WMo2VSe8 (space group P-6m2) by PBE+D3(BJ) → a 3.281 Å, lattice parameter c 25.25 Å, mass per unit volume 7.469 g cm⁻³, average nearest-neighbor distance 2.516 Å
GeTiO3 (space group P4mm) by GW (G0W0 from PBE) → calculated bandgap 2.85 eV
BaCuO2 (space group Cmcm) by MACE-MPA-0 (machine-learned potential) → atomic volume 17.0 Å³ per atom
GaInPSb (space group Pmm2), +1% (001) biaxial strain by PBE → lowest zone-centre optic mode frequency (negative when imaginary) 56.63 1/cm
GeSi2N4 (space group R3m), +2.4% (11-20) biaxial strain by SevenNet-0 (machine-learned potential) → E(ε) − E(0) 20.07 meV atom⁻¹, mean biaxial stress (tension positive) 14.03 GPa
ScAl3C3 (space group P63/mmc), uniaxial strain ε = -1% along [0001] by PBEsol (remark: without LO-TO splitting) → maximum zone-center phonon frequency (no LO-TO splitting) 805 1/cm
ordered Ta1.5Nb0.5O5 (space group Pmm2), +0.5% (001) biaxial strain by PBE → electron band mass 0.59 mₑ
Tl2LiInCl6 (space group P-3m1) by PBE → mass per unit volume 4.324 g cm⁻³, average nearest-neighbor distance 2.704 Å, a 7.201 Å, lattice parameter c 6.356 Å, mean Li-site bond distance (CN = 6) 2.614 Å